First-principles data

ordered ZnS$_{0.8}$Te$_{0.2}$ (I$\bar{4}$, #82) by DFT-PBEsol => ΔH$_{f}$ -0.7 eV atom⁻¹
YAl$_{2}$BP$_{4}$ (Imm2, #44) by hybrid DFT (HSE06) (remark: doubtful: it includes the strain energy of another functional's geometry) => ΔH$_{f}$ -0.2 eV atom⁻¹
Re4Fe2PtNi3 (P4mm) by DFT-PBEsol => ΔH$_{f}$ 0.1 eV atom⁻¹
TiZrN2 (C2/m) by DFT (r2SCAN) => ΔH$_{f}$ -1.9 eV atom⁻¹